DFT results

Calculations on La4SbAsTe2 (space group P2/m) with r2SCAN+rVV10 yield a bandwidth of hyperbolic dispersion of 0.00 eV and an average interband ε₂ between 800 and 2500 nm of 3.0.

With r²SCAN, we obtain for SrMnIrSi2 (space group I-4m2) an ε_2^inter(3 eV) of 11 and an ε_2^inter(5 eV) of 6.3.

With r²SCAN, we obtain for Sr2Rh3IrGe4 (space group P-4m2) a mean Bader basin volume V_Bader of Sr of 17.8 Å^3, a mean Bader basin volume V_Bader of Rh of 19.6 Å^3, a mean Bader basin volume V_Bader of Ir of 22.3 Å^3 and a mean Bader basin volume V_Bader of Ge of 18.5 Å^3.

Calculations on MgBiTeO6 (space group P-31c, #163) with r²SCAN yield a bulk resistivity times mean free path along the axis where the product is largest of 32.8 ×10⁻¹⁶ Ω m².

Calculations on SrSnAs2O8 (space group P-3, #147) with r²SCAN yield a 5s orbital population per Sn atom (occupied states) of 0.6, an occupied Sn 5s band center relative to the valence band maximum of -7.50 eV, a 5p orbital population per Sn atom (occupied states) of 0.9, an occupied Sn 5p band center relative to the valence band maximum of -5.03 eV, a 4s orbital population per As atom (occupied states) of 0.5 and an occupied As 4s band center relative to the valence band maximum of -8.44 eV.

With r²SCAN, we obtain for intermetallic CrFe2Ir (space group I4/mmm, #139) a spontaneous magnetization of 0.65 T and a spin polarization at E_F of -58 %.

With r²SCAN, we obtain for intermetallic CaLa2Zn (space group P4/mmm, #123) a NN La–Zn separation of 3.20 Å and a shortest Ca–Ca bond length of 3.87 Å.

With r²SCAN, we obtain for HfZr6Zn (space group Pm-3) an ε_2^inter(0.5 eV) of 109, an ε_2^inter(0.75 eV) of 74, an ε_2^inter(1 eV) of 63, an ε_2^inter(1.25 eV) of 47, an ε_2^inter(1.5 eV) of 31 and an ε_2^inter(2 eV) of 24.

Calculations on copper zinc fluoride (CuZnF4) (space group Cmmm, #65) with r2SCAN+U yield a 3d orbital population per Cu atom (occupied states) of 9.1, an occupied Cu 3d band center relative to the valence band maximum of -3.14 eV, a 3d orbital population per Zn atom (occupied states) of 10, an occupied Zn 3d band center relative to the valence band maximum of -3.66 eV, a 2p orbital population per F atom (occupied states) of 5.8 and an occupied F 2p band center relative to the valence band maximum of -3.49 eV.

With r²SCAN, we obtain for potassium strontium actinium oxide (K3SrAc2O6) (space group C2/m, #12) a NN Ac–O separation of 2.45 Å, a NN Sr–O separation of 2.53 Å and a NN K–O separation of 2.80 Å.

With r²SCAN, we obtain for orthorhombic TiTb2O5 an electron density-of-states effective mass of 5.0 m0, an effective conduction band density of states (300 K) of 2.8e+20 cm^-3, an energy offset of the second conduction band from the first of 0.00 eV, an effective mass of holes of 2.2 m0, a hole density-of-states effective mass of 6.9 m0 and an effective density of states in the valence band at 300 K of 4.5e+20 cm^-3.

With r²SCAN, we obtain for intermetallic SrRhAl2 (space group Cmcm, #63) a wavelength of the dip in reflectivity of 390 nm and a reflectance at the local minimum of the reflection spectrum of 34 %.